Q: What does PBEsol give for Lu2ScAlO6 (space group R-3) (R-3 order with 73% unlike pairs)?
A: The length of lattice vector a is 5.435 Å, the c is 13.13 Å, the crystal density is 7.681 g/cm³ and the mean nearest-neighbour distance is 1.980 Å.